Simulation summary

Task: estimate the r2SCAN with spin–orbit coupling result for rhombohedral W2MnLa2Ba2O12 (R-3m).
Answer: magnetic anisotropy energy density 0.12 MJ/m³ and E_MCA 0.20 meV per magnetic atom

Task: estimate the r2SCAN with spin–orbit coupling result for K(O2)4 (P1).
Answer: magnetic anisotropy energy density 0.010 MJ/m³ and E_MCA 0.0011 meV per magnetic atom

Q: What does r2SCAN with spin–orbit coupling give for rhombohedral BaEu2P2O8 (R-3m)?
A: The magnetic anisotropy energy density is -0.56 MJ/m³ and the E_MCA is -0.30 meV per magnetic atom.

Task: estimate the r2SCAN with spin–orbit coupling result for orthorhombic MnNiRb2S4 (Fddd).
Answer: magnetic anisotropy energy density 0.067 MJ/m³ and E_MCA 0.043 meV per magnetic atom

Task: estimate the r2SCAN with spin–orbit coupling result for tetragonal InMnLiF6 (P42nm).
Answer: magnetic anisotropy energy density 0.0022 MJ/m³ and E_MCA 0.0015 meV per magnetic atom

Q: What does r2SCAN with spin–orbit coupling give for tetragonal RhNiCo2 (I4/mmm)?
A: The magnetic anisotropy energy density is -0.89 MJ/m³ and the E_MCA is -0.087 meV per magnetic atom.

Task: estimate the r2SCAN with spin–orbit coupling result for Hf2Fe3Si4 (Cmce).
Answer: magnetic anisotropy energy density 0.052 MJ/m³ and E_MCA 0.013 meV per magnetic atom

Q: What does r2SCAN with spin–orbit coupling give for cubic CrKFr2H6 (Fm-3m)?
A: The magnetic anisotropy energy density is -0.038 MJ/m³ and the E_MCA is -0.044 meV per magnetic atom.

Q: What does r2SCAN with spin–orbit coupling give for orthorhombic Co6Mn5V (Cmmm)?
A: The magnetic anisotropy energy density is 0.052 MJ/m³, the E_MCA is 0.0038 meV per magnetic atom, the anisotropy field is 0.071 T, the magnetic hardness parameter κ is 0.14 and the theoretical maximum energy product is 100 kJ/m³.

Q: What does r2SCAN with spin–orbit coupling give for orthorhombic Rh3Co3W2 (Amm2)?
A: The magnetic anisotropy energy density is 0.51 MJ/m³ and the E_MCA is 0.11 meV per magnetic atom.

Task: estimate the r2SCAN with spin–orbit coupling result for orthorhombic CuCoZrHf (Amm2).
Answer: magnetic anisotropy energy density 0.31 MJ/m³ and E_MCA 0.13 meV per magnetic atom

Task: estimate the r2SCAN with spin–orbit coupling result for orthorhombic Rh2NiCa2 (Immm).
Answer: magnetic anisotropy energy density 0.035 MJ/m³ and E_MCA 0.011 meV per magnetic atom

Q: What does r2SCAN with spin–orbit coupling give for tetragonal Ir4CoSc5 (P4/mmm)?
A: The magnetic anisotropy energy density is 0.021 MJ/m³ and the E_MCA is 0.021 meV per magnetic atom.

Task: estimate the r2SCAN with spin–orbit coupling result for CrNi3Pd12 (P4/mmm).
Answer: magnetic anisotropy energy density -0.23 MJ/m³ and E_MCA -0.081 meV per magnetic atom

Q: What does r2SCAN with spin–orbit coupling give for orthorhombic PtCoMnNb (Pmmm)?
A: The magnetic anisotropy energy density is 1.53 MJ/m³, the E_MCA is 0.27 meV per magnetic atom, the anisotropy field is 6.5 T, the magnetic hardness parameter κ is 2.33 and the theoretical maximum energy product is 70 kJ/m³.

Q: What does r2SCAN with spin–orbit coupling give for hexagonal Pd5Fe (P-62m)?
A: The magnetic anisotropy energy density is -0.89 MJ/m³ and the E_MCA is -0.49 meV per magnetic atom.

Task: estimate the r2SCAN with spin–orbit coupling result for YCo6P4 (P-6m2).
Answer: magnetic anisotropy energy density 0.093 MJ/m³ and E_MCA 0.012 meV per magnetic atom

Q: What does r2SCAN with spin–orbit coupling give for tetragonal Ni14MnAs (P4/mmm)?
A: The magnetic anisotropy energy density is -0.14 MJ/m³ and the E_MCA is -0.010 meV per magnetic atom.

Q: What does r2SCAN with spin–orbit coupling give for cubic SnCoFeHf (F-43m)?
A: The magnetic anisotropy energy density is 0.040 MJ/m³ and the E_MCA is 0.0076 meV per magnetic atom.

Q: What does r2SCAN with spin–orbit coupling give for rhombohedral Cu15Mn2Y2 (R-3m)?
A: The magnetic anisotropy energy density is 0.018 MJ/m³ and the E_MCA is 0.015 meV per magnetic atom.

Q: What does r2SCAN with spin–orbit coupling give for tetragonal GdRbSe4 (P4/nbm)?
A: The magnetic anisotropy energy density is -0.32 MJ/m³ and the E_MCA is -0.34 meV per magnetic atom.

Q: What does r2SCAN with spin–orbit coupling give for orthorhombic MnRb2S2 (Ibam)?
A: The magnetic anisotropy energy density is 0.0001 MJ/m³ and the E_MCA is 0.0001 meV per magnetic atom.

Q: What does r2SCAN with spin–orbit coupling give for monoclinic PtPd8Mn2 (C2/m)?
A: The magnetic anisotropy energy density is 0.10 MJ/m³ and the E_MCA is 0.052 meV per magnetic atom.

Task: estimate the r2SCAN with spin–orbit coupling result for orthorhombic MnMoW2B4 (Pmm2).
Answer: magnetic anisotropy energy density 0.062 MJ/m³ and E_MCA 0.031 meV per magnetic atom

Q: What does r2SCAN with spin–orbit coupling give for hexagonal CrTaB4 (P6/mmm)?
A: The magnetic anisotropy energy density is -1.36 MJ/m³ and the E_MCA is -0.44 meV per magnetic atom.

Q: What does r2SCAN with spin–orbit coupling give for rhombohedral Cu3Ni2 (R-3m)?
A: The magnetic anisotropy energy density is -0.99 MJ/m³ and the E_MCA is -0.17 meV per magnetic atom.

Task: estimate the r2SCAN with spin–orbit coupling result for C12H8MnN4S2 (C2/c).
Answer: magnetic anisotropy energy density 0.0070 MJ/m³

Q: What does r2SCAN with spin–orbit coupling give for tetragonal Fe2Sr2BaO6 (I4/mmm)?
A: The magnetic anisotropy energy density is -0.44 MJ/m³ and the E_MCA is -0.22 meV per magnetic atom.

Q: What does r2SCAN with spin–orbit coupling give for monoclinic Au2Cu2Mn (C2/m)?
A: The magnetic anisotropy energy density is 0.72 MJ/m³, the E_MCA is 0.33 meV per magnetic atom and the anisotropy field is 2.7 T.

Q: What does r2SCAN with spin–orbit coupling give for tetragonal GaVAsO (P4/nmm)?
A: The magnetic anisotropy energy density is -0.18 MJ/m³ and the E_MCA is -0.079 meV per magnetic atom.

Q: What does r2SCAN with spin–orbit coupling give for rhombohedral RbFeSe2O7 (R-3m)?
A: The magnetic anisotropy energy density is 0.0084 MJ/m³ and the E_MCA is 0.0091 meV per magnetic atom.

Q: What does r2SCAN with spin–orbit coupling give for tetragonal CoNa5O2Te (P4/mmm)?
A: The magnetic anisotropy energy density is -0.71 MJ/m³ and the E_MCA is -0.82 meV per magnetic atom.